Ca4Ag3Si in R-3m was studied in r²SCAN, where its plasma frequency equals 3.97 eV, its rms Fermi velocity equals 5.81 ×10⁵ m/s, its resistivity times mean free path equals 20.1 ×10⁻¹⁶ Ω m², its lowest plasma frequency equals 3.81 eV, its highest plasma frequency equals 4.05 eV and its resistivity times mean free path along best axis equals 19.0 ×10⁻¹⁶ Ω m².

hexagonal Zn<sub>17</sub>Pr<sub>2</sub> in No. 194 was studied in r²SCAN, where its plasma frequency equals 3.87 eV, its rms Fermi velocity equals 6.39 ×10⁵ m/s, its resistivity times mean free path equals 22.5 ×10⁻¹⁶ Ω m², its lowest plasma frequency equals 3.79 eV, its highest plasma frequency equals 4.04 eV and its resistivity times mean free path along best axis equals 20.8 ×10⁻¹⁶ Ω m².

Within r²SCAN, orthorhombic Ag<sub>2</sub>RhSc<sub>3</sub> in No. 65 is found to have a plasma frequency of 4.71 eV, a rms Fermi velocity of 4.90 ×10⁵ m/s, a resistivity times mean free path of 11.4 ×10⁻¹⁶ Ω m², a lowest plasma frequency of 4.44 eV, a highest plasma frequency of 4.88 eV and a resistivity times mean free path along best axis of 10.4 ×10⁻¹⁶ Ω m².

Within r²SCAN, orthorhombic RuMnAs<sub>2</sub> in No. 31 is found to have a plasma frequency of 2.58 eV, a rms Fermi velocity of 2.90 ×10⁵ m/s, a resistivity times mean free path of 23.7 ×10⁻¹⁶ Ω m², a lowest plasma frequency of 2.15 eV, a highest plasma frequency of 2.82 eV and a resistivity times mean free path along best axis of 18.9 ×10⁻¹⁶ Ω m².

cubic ErRuGa3 in Pm-3m was studied in r²SCAN, where its plasma frequency equals 3.65 eV, its rms Fermi velocity equals 5.20 ×10⁵ m/s and its resistivity times mean free path equals 20.5 ×10⁻¹⁶ Ω m².

Within r²SCAN, HfOsSi in Ima2 is found to have a plasma frequency of 2.46 eV, a rms Fermi velocity of 3.86 ×10⁵ m/s, a resistivity times mean free path of 33.9 ×10⁻¹⁶ Ω m², a lowest plasma frequency of 1.60 eV, a highest plasma frequency of 3.57 eV and a resistivity times mean free path along best axis of 18.0 ×10⁻¹⁶ Ω m².

Within r²SCAN, monoclinic Ni<sub>2</sub>Y<sub>2</sub>Si<sub>2</sub>C in No. 12 is found to have a plasma frequency of 3.73 eV, a rms Fermi velocity of 3.68 ×10⁵ m/s, a resistivity times mean free path of 14.2 ×10⁻¹⁶ Ω m², a lowest plasma frequency of 2.86 eV, a highest plasma frequency of 4.54 eV and a resistivity times mean free path along best axis of 10.7 ×10⁻¹⁶ Ω m².

Within r²SCAN, orthorhombic SnCu in No. 62 is found to have a plasma frequency of 6.90 eV, a rms Fermi velocity of 10.6 ×10⁵ m/s, a resistivity times mean free path of 11.5 ×10⁻¹⁶ Ω m², a lowest plasma frequency of 5.81 eV, a highest plasma frequency of 7.63 eV and a resistivity times mean free path along best axis of 9.66 ×10⁻¹⁶ Ω m².

Within r²SCAN, monoclinic Ti<sub>6</sub>NiN<sub>3</sub> in No. 11 is found to have a plasma frequency of 2.27 eV, a rms Fermi velocity of 2.16 ×10⁵ m/s, a resistivity times mean free path of 22.4 ×10⁻¹⁶ Ω m², a lowest plasma frequency of 1.53 eV, a highest plasma frequency of 2.95 eV and a resistivity times mean free path along best axis of 13.7 ×10⁻¹⁶ Ω m².

Within r²SCAN, tetragonal In<sub>7</sub>Ir<sub>2</sub>La in No. 139 is found to have a plasma frequency of 4.56 eV, a rms Fermi velocity of 6.00 ×10⁵ m/s, a resistivity times mean free path of 15.4 ×10⁻¹⁶ Ω m², a lowest plasma frequency of 3.83 eV, a highest plasma frequency of 4.89 eV and a resistivity times mean free path along best axis of 13.6 ×10⁻¹⁶ Ω m².

monoclinic NbTi<sub>2</sub>ZrN<sub>4</sub> in No. 10 was studied in r²SCAN, where its plasma frequency equals 6.83 eV, its rms Fermi velocity equals 6.76 ×10⁵ m/s, its resistivity times mean free path equals 7.41 ×10⁻¹⁶ Ω m², its lowest plasma frequency equals 6.31 eV, its highest plasma frequency equals 7.34 eV and its resistivity times mean free path along best axis equals 6.61 ×10⁻¹⁶ Ω m².

monoclinic Sn<sub>2</sub>AuGeTe<sub>4</sub> in No. 10 was studied in r2SCAN+rVV10, where its plasma frequency equals 4.14 eV, its rms Fermi velocity equals 8.09 ×10⁵ m/s, its resistivity times mean free path equals 24.8 ×10⁻¹⁶ Ω m², its lowest plasma frequency equals 3.79 eV, its highest plasma frequency equals 4.64 eV and its resistivity times mean free path along best axis equals 20.7 ×10⁻¹⁶ Ω m².

tetragonal AlGa<sub>4</sub>La<sub>5</sub> in No. 123 was studied in r²SCAN, where its plasma frequency equals 3.52 eV, its rms Fermi velocity equals 5.79 ×10⁵ m/s, its resistivity times mean free path equals 27.2 ×10⁻¹⁶ Ω m², its lowest plasma frequency equals 3.28 eV, its highest plasma frequency equals 3.64 eV and its resistivity times mean free path along best axis equals 26.0 ×10⁻¹⁶ Ω m².

rhombohedral AlInAg<sub>2</sub>La<sub>4</sub> in No. 166 was studied in r²SCAN, where its plasma frequency equals 2.43 eV, its rms Fermi velocity equals 2.90 ×10⁵ m/s, its resistivity times mean free path equals 29.3 ×10⁻¹⁶ Ω m², its lowest plasma frequency equals 2.35 eV, its highest plasma frequency equals 2.46 eV and its resistivity times mean free path along best axis equals 27.9 ×10⁻¹⁶ Ω m².

Ba3Ca3Ag4 in Amm2 was studied in r²SCAN, where its plasma frequency equals 2.22 eV, its rms Fermi velocity equals 2.88 ×10⁵ m/s, its resistivity times mean free path equals 30.7 ×10⁻¹⁶ Ω m², its lowest plasma frequency equals 2.02 eV, its highest plasma frequency equals 2.41 eV and its resistivity times mean free path along best axis equals 26.8 ×10⁻¹⁶ Ω m².

monoclinic IrY<sub>3</sub>I<sub>3</sub> in No. 11 was studied in r2SCAN+rVV10, where its plasma frequency equals 1.49 eV, its rms Fermi velocity equals 2.59 ×10⁵ m/s, its resistivity times mean free path equals 61.0 ×10⁻¹⁶ Ω m², its lowest plasma frequency equals 0.35 eV, its highest plasma frequency equals 2.18 eV and its resistivity times mean free path along best axis equals 29.5 ×10⁻¹⁶ Ω m².

Within r²SCAN, monoclinic Mo<sub>7</sub>W<sub>5</sub> in No. 10 is found to have a plasma frequency of 7.66 eV, a rms Fermi velocity of 8.70 ×10⁵ m/s, a resistivity times mean free path of 7.68 ×10⁻¹⁶ Ω m², a lowest plasma frequency of 7.63 eV, a highest plasma frequency of 7.68 eV and a resistivity times mean free path along best axis of 7.52 ×10⁻¹⁶ Ω m².

tetragonal Au<sub>5</sub>GeSb<sub>4</sub> in No. 139 was studied in r²SCAN, where its plasma frequency equals 8.78 eV, its rms Fermi velocity equals 12.1 ×10⁵ m/s, its resistivity times mean free path equals 8.05 ×10⁻¹⁶ Ω m², its lowest plasma frequency equals 8.04 eV, its highest plasma frequency equals 9.13 eV and its resistivity times mean free path along best axis equals 7.46 ×10⁻¹⁶ Ω m².

Within r²SCAN, monoclinic Ni<sub>7</sub>V<sub>5</sub> in No. 12 is found to have a plasma frequency of 2.27 eV, a rms Fermi velocity of 1.70 ×10⁵ m/s, a resistivity times mean free path of 17.7 ×10⁻¹⁶ Ω m², a lowest plasma frequency of 1.84 eV, a highest plasma frequency of 2.58 eV and a resistivity times mean free path along best axis of 13.5 ×10⁻¹⁶ Ω m².

tetragonal Au<sub>2</sub>Pd<sub>9</sub>Zr in No. 123 was studied in r²SCAN, where its plasma frequency equals 4.02 eV, its rms Fermi velocity equals 3.70 ×10⁵ m/s, its resistivity times mean free path equals 14.2 ×10⁻¹⁶ Ω m², its lowest plasma frequency equals 3.83 eV, its highest plasma frequency equals 4.11 eV and its resistivity times mean free path along best axis equals 13.1 ×10⁻¹⁶ Ω m².

Within r²SCAN, Pd7In2Ga2 in P-1 is found to have a plasma frequency of 4.75 eV, a rms Fermi velocity of 6.29 ×10⁵ m/s, a resistivity times mean free path of 14.6 ×10⁻¹⁶ Ω m², a lowest plasma frequency of 4.04 eV, a highest plasma frequency of 5.31 eV and a resistivity times mean free path along best axis of 12.2 ×10⁻¹⁶ Ω m².

cubic InRuCoNb in No. 216 was studied in r²SCAN, where its plasma frequency equals 2.68 eV, its rms Fermi velocity equals 3.18 ×10⁵ m/s and its resistivity times mean free path equals 23.6 ×10⁻¹⁶ Ω m².

orthorhombic Bi<sub>2</sub>Zr<sub>3</sub>Te in No. 63 was studied in r²SCAN, where its plasma frequency equals 1.92 eV, its rms Fermi velocity equals 4.71 ×10⁵ m/s, its resistivity times mean free path equals 65.8 ×10⁻¹⁶ Ω m², its lowest plasma frequency equals 1.48 eV, its highest plasma frequency equals 2.40 eV and its resistivity times mean free path along best axis equals 44.6 ×10⁻¹⁶ Ω m².

Ag2InSe3 in Fdd2 was studied in r2SCAN+rVV10, where its plasma frequency equals 2.02 eV, its rms Fermi velocity equals 3.01 ×10⁵ m/s, its resistivity times mean free path equals 38.7 ×10⁻¹⁶ Ω m², its lowest plasma frequency equals 1.81 eV, its highest plasma frequency equals 2.14 eV and its resistivity times mean free path along best axis equals 33.3 ×10⁻¹⁶ Ω m².